DFT results

crystal	case	theory	remark	electric quadrupole coupling constant C_Q of the O-17 nucleus [MHz]
low-density a-InGaZnO4 model with ρ = 4.75 g·cm⁻³	O atom (bonded to 1 In and 2 Ga; 3.97 Å from the defect) at interstitial H (charge -1; as a hydroxyl; nearest metals Zn at 2.6 Å, In at 2.8 Å, In at 2.8 Å, Zn at 2.9 Å and Zn at 3.1 Å)	HSE06 on r²SCAN geometries	such values missed their lab check; a learned potential made the glass; it may ionize in a larger cell; metals trap two of the electrons, and in HSE06 such forms are almost never as stable as charge +1	5.55